First-principles data

formula	space group	method	result
Mn2NaTe4	R-3m	r2SCAN+rVV10	saturation magnetic polarisation Js 0.45 T; spin polarization ratio at the Fermi level 68 %
FeNbPt4	C2/m	r²SCAN	saturation magnetic polarisation Js 0.41 T; spin polarization ratio at the Fermi level -17 %
Cu2F6In	Pnnm	r²SCAN	saturation magnetic polarisation Js 0.095 T
NaCaNpCl6	P-31c	r2SCAN+U	saturation magnetic polarisation Js 0.18 T